Computed values

Calculations on an O atom (bonded to 3 Ga; 3.28 Å from the defect) at an O vacancy (charge +2; the missing O was bonded to 2 Ga and 1 Zn; nearest metals Zn at 2.2 Å, Ga at 2.9 Å, Ga at 3.4 Å, Ga at 3.4 Å and Zn at 3.4 Å) in a-Ga-Zn-O (cation ratio Ga:Zn = 2:1) with r²SCAN (remark: such values missed their lab check; a learned potential made the glass; includes a lasting rearrangement of the glass) yield an oxygen-17 quadrupolar coupling C_Q of 6.32 MHz and an EFG asymmetry parameter η of 0.29.
Calculations on the etch step (*Si)(*SiH)Si(OH)2 + H2O(g) → (*SiH)Si(OH)3 + *SiH (H2O breaking the Si-Si back bond; once the site has reacted with 1 H2O) on hydrogen-terminated silicon (110) with one Si-H bond per top-layer atom (cell area 1.25 nm²) with transition-state theory on RPBE//r2SCAN+rVV10 (remark: r2SCAN+rVV10 missed its lab check on barriers; this method's largest rise lies between other states) yield a log₁₀ of the barrier-crossing rate (s⁻¹ per free site) from the gas phase at 25 °C and 1 Torr of -15.0, a log₁₀ of the barrier-crossing rate (s⁻¹ per free site) from the gas phase at 250 °C and 1 Torr of -7.3, a log₁₀ of the barrier-crossing rate (s⁻¹ per free site) from the gas phase at 600 °C and 1 Torr of -3.1 and a log10 of the rate constant in s⁻¹ for reaction from the adsorbed state at 25 °C of -7.0.
Calculations on the reaction Ge-S + H2 → Ge-H + H-S of one molecule with one Ge-S bond in non-crystalline GeS₂ (attack on the Ge of an GeS4 unit at one 2.33 Å bond chosen for a low saddle point, leaving S shared by 3 Ge at 76° and 81° to that bond) with r2SCAN on r2SCAN+rVV10 geometries (remark: not checked against measurements; a learned potential made the glass) yield a relative energy ΔE of the reactant complex (free gas + empty glass = 0) of 0.04 eV.
Calculations on an O atom (bonded to 3 Zn; 3.38 Å from the defect) at an O vacancy with one H 2.4 Å away (charge -1; as H on metal; the missing O was bonded to 1 In, 1 Ga and 2 Zn; the metals nearest to the vacant site are Zn at 1.5 Å, Zn at 1.6 Å, In at 2.0 Å, Ga at 3.0 Å and Ga at 3.6 Å) in amorphous In-Ga-Zn-O (In:Ga:Zn = 1:1:2) with HSE06 on r2SCAN geometries (remark: such values missed their lab check; a learned potential made the glass; it may ionize in a larger cell; metals trap two of the electrons, and in HSE06 such forms are almost never as stable as charge +1; includes a lasting rearrangement of the glass) yield an oxygen-17 quadrupolar coupling C_Q of 4.80 MHz.
With r²SCAN, we obtain for C on O's site next to N on O's site in monoclinic ZrO2 (P21/c) (charge +2, at a 3-fold site of O, C1 symmetry) a carbon–nitrogen bond distance in the defect center of 1.230 Å and a net integrated spin magnetization of 1 Bohr magnetons.
With rev-vdW-DF2, we obtain for the band of the bend of NH bonded to two Si (the highest in wavenumber of 3 such; one mode per cell) at the reacting site after the step N-H* + HfBr4 → N-HfBr3* + HBr on β-Si₃N₄(0001) surface terminated with 6.0 NH₂ and 6.0 NH per nm² (1.5 nm² surface cell) (remark: not checked against measurements; the product may have lower forms) a per-cell infrared absorption intensity for light polarized normal to the surface of 0.0 km/mol.
Calculations on Sn migration by the vacancy mechanism in HfN (Fm-3m) (on Hf's site, paired with a vacancy of Hf) with r²SCAN (remark: not checked against measurements; activation energies built on it missed their lab check) yield a migration barrier in all three dimensions of 3.82 eV and an energy of the highest solute–vacancy exchange transition state above the lowest-energy solute–vacancy pair of 1.23 eV.
Calculations on 2H-MoSe₂ (P63/mmc) with a substitutional Re_Mo density of 6.7×10²⁰ cm⁻³ (4.17% of the Mo sublattice) (layered bulk, neutral dopants in a periodic supercell, undoped r2SCAN+rVV10 lattice parameters, without SOC) with TASK on r2SCAN+rVV10 geometries (remark: not checked against measurements) yield a band velocity at the Fermi surface normalized to the undoped band's (corrected for the dopant array's band folding) of 1.02, a spectral weight of the band crossing EF after unfolding of 85 %, a proportion of the band's wavefunction weight on Re sites at E = EF of 3.9 % and a pre-doping band weight on the replaced atom at EF of 3.1 %.
With HSE06 on r2SCAN geometries, we obtain for an In atom (bonded to 6 O; 3.89 Å from the defect) at an O vacancy holding one H (charge +1; as H on metal; the missing O was bonded to 2 In and 2 Zn; nearest metals Zn at 1.9 Å, Zn at 2.0 Å, In at 2.2 Å, In at 2.4 Å and Ga at 3.3 Å) in amorphous In-Ga-Zn oxide (In:Ga:Zn = 5:1:3) (remark: such values missed their lab check, which had only other elements; a learned potential made the glass) a ¹¹⁵In quadrupolar coupling constant C_Q of 108 MHz.
Calculations on the reaction O-SnBr3* + H2O → O-SnBr2(OH)* + HBr (co-reactant's ligand exchange; following O-H* + SnBr4 → O-SnBr3* + HBr; the grafted Sn is bonded to one O and one OH of the surface) on hydroxylated rutile SnO2(110), with 4.7 terminal OH and 4.7 bridging OH per nm² (1.29 nm² cell) with transition-state theory on r2SCAN+rVV10 (remark: this method missed its lab check on barriers; sensitive to the slab's thickness; the products lie above the transition state) yield a log10 of the rate constant in s⁻¹ from the adsorbed state at 300 °C of 5.7 and a log10 of the rate constant in s⁻¹ from the adsorbed state at 400 °C of 6.7.
With r2SCAN ΔSCF on r2SCAN+rVV10 geometries, we obtain for an N atom (in C4H13N2OSn; bonded to 2 C and Sn) of the adsorbed product of the step O-Sn(NMe2)3* + H2O → O-Sn(NMe2)2(OH)* + HNMe2 (earlier: Sn(NMe2)4 binds at O-H and loses NMe2 as HNMe2) on hydroxylated wurtzite ZnO(0001), with 5.6 bridging OH per nm² (coverage 0.92 per nm²) (remark: not checked against measurements; the slab has an unscreened polarization field; the product may have lower forms) a ΔEB(N 1s) vs. gas-phase Sn[N(CH3)2]4 (N bonded to 2 C and Sn) of -2.30 eV, a N 1s core-level shift in the initial-state approximation, referenced to N bonded to 2 C and Sn in gaseous tetrakis(dimethylamino)tin of -1.42 eV and a core-hole screening contribution to the nitrogen 1s shift relative to N bonded to 2 C and Sn in gaseous Sn(NMe2)4 of -0.88 eV.
Calculations on As on N's site in Al7BN8 (Cm) (an ordered alloy, on the 2a site with 1 B + 3 Al neighbours at a mean 1.83 Å) with HSE (remark: the host's gap may be too narrow) yield an ε(2+/0) − Ev of 1.38 eV and an Ec − ε(2+/0) of 3.66 eV.
Calculations on the band of the antisymmetric C-H stretch of CH3 bonded to three Ru (one mode per cell) at the reacting site after the step AlMe2(OiPr) → AlMe(OiPr)* + Me* on uncovered (0001) face of ruthenium (1.0 nm² surface cell) with rev-vdW-DF2 (remark: such values missed their lab check in r2SCAN+rVV10; the product may have lower forms) yield a harmonic vibrational wavenumber ν̃ of 2780 cm^-1.
Calculations on the band of the Ge-O stretch of OH bonded to Ge (2 modes per cell) at the reacting site after the step O-H* + Hf(NEtMe)4 → O-Hf(NEtMe)3* + HNEtMe on OH/H-terminated Ge(100)-(2×1) (one of each per dimer, all OH on the same side of the dimer row) (1.3 nm² surface cell) with GGA-PBEsol (remark: the product may have lower forms) yield an intensity-weighted band centre (harmonic) of 649 cm^-1.
With PBEsol on r2SCAN+rVV10 geometries, we obtain for a T-phase (P4mm) PbZr₀.₅Ti₀.₅O₃ (001) layer between two grounded Ir (001) contacts (16 cation planes thick, ending in (Zr,Ti)O2 below and PbO above, ordered alloy, fcc Ir strained to fit the film, abrupt single-domain model, at the top electrode) (remark: the same calculation in r2SCAN+rVV10 missed its lab check; a band edge is near the Fermi level in r2SCAN+rVV10, so carriers may spill into the film; includes any change in the interface's bonding) an n-type Schottky barrier for P away from the electrode relative to P toward it of 0.07 eV.
With optB88-vdW on rev-vdW-DF2 geometries, we obtain for an ordered monolayer of the carboxylic acid C12H25NO2 (R-COOH → RCOO* + ½ H2, R = 11-aminoundecyl) on clean Ir(111) single-crystal surface (coverage 3.93 molecules nm⁻², 1 per surface cell) (remark: not checked against measurements; noisy by about 0.05 eV) a bare-substrate work function of 5.77 eV.
With r2SCAN+rVV10, we obtain for wurtzite AlN with Zn on 25% of the cation sites and Sn on 25% of the cation sites (stress-free, one quasi-random Al24Zn12Sn12N48 cell) (remark: the same calculation in HSE06 missed its lab check) a calculated E_gap (counting any defect levels) of 0.90 eV.
Calculations on Mg on Zn's site next to interstitial F in InGaZnO4 (P2/m) (with its cations ordered, net spin 2 μB at charge +1 and 1 μB at charge 0, in a metastable form at charge 0) with r²SCAN (remark: the same atoms are lower as another defect; the spin is unsure; one charge would lose its carrier to a band; such values missed their lab check) yield a Franck–Condon shift dFC in charge state 0, from the geometry of charge state +1 of 0.39 eV.
Calculations on the activated complex in the gas-phase protolytic reaction between Ta(OH)I₄ and H₂O that yields Ta(OH)₂I₃ and HI (singlet pathway) with ωB97X-D3(BJ) yield a breaking Ta–I bond length of 3.10 Å, an order of the breaking tantalum-iodine bond from Mayer analysis of 0.47, a breaking H–O bond length of 1.50 Å, an order of the breaking hydrogen-oxygen bond from Mayer analysis of 0.19, a r(Ta–O) for the bond being formed of 2.01 Å and a Mayer bond order (MBO) of the Ta–O bond being formed of 0.88.
With rev-vdW-DF2, we obtain for bond scission in adsorbed cyclo[CH₂CH₂CHCHCH] yielding CpH(ads) and H(ads) on RuAl(110) with a terminating layer of Al and Ru (remark: this method missed its lab check) a forward activation barrier from the adsorbed reactant of 0.12 eV.
With rev-vdW-DF2, we obtain for Al(C2H5)2(Cp)* → Al(C2H5)(Cp)* + C₂H₅* on the Al/Sc-terminated Al₃Sc(111) surface (remark: this method missed its lab check; an adsorbate's ring lies on the surface, and has nearly left its metal) a forward activation barrier from the adsorbed reactant of 0.44 eV.
With harmonic transition-state theory on RPBE//rev-vdW-DF2, we obtain for the reaction Sc(N(CH3)2)3* → Sc(CH3NCH2)(N(CH3)2)2* + H* on Sc/Si-terminated ScSi(010) (axes c < a < b) (remark: the barrier may be too low, as DFT didn't follow the whole path) a log10 of the forward rate constant in s⁻¹ at 200 °C of 4.7, a log10 of the forward rate constant in s⁻¹ at 300 °C of 6.1, a log10 of the forward rate constant in s⁻¹ at 400 °C of 7.0, a log10 of the reverse rate coefficient in s⁻¹ per surface site at 300 °C, for unit coverages of the reacting species of 0.9 and a log₁₀ of the surface reaction probability per collision from the gas phase at 300 °C of 0.0.
Calculations on the reaction 1/2 H2(g) → H(surface) on Si₀.₅Ge₀.₅(100)-p(2×2) buckled dimers + 8.2 H/nm² (adsorbed on the bare surface) (1.23 nm² supercell) with HSE06//r2SCAN+rVV10 (remark: r2SCAN+rVV10 missed its lab check on metals; a rebuilt layer, which a real surface needn't reach; one random arrangement of the alloy) yield a mean ΔE_rxn from zero up to this coverage of -0.68 eV and an average reaction energy from 6.5 per nm² to this coverage of -0.02 eV.
With rev-vdW-DF2 on r2SCAN+rVV10 geometries, we obtain for one Cl2 molecule in amorphous SiO2 of ordinary density, built by bond switching (at one cell's bottleneck, in a ring of 7 Si and 7 O atoms, centred 2.54 Å from the nearest atom of the undisturbed glass, closest contact Cl to O 2.61 Å) (remark: not checked against measurements; the glass is a bond-switching model) a permeation barrier (highest point on the lowest-barrier path through the glass, relative to the free gas) of 1.34 eV and a diffusion barrier (highest point on the lowest-barrier path through the glass, relative to the lowest-energy site) of 1.91 eV.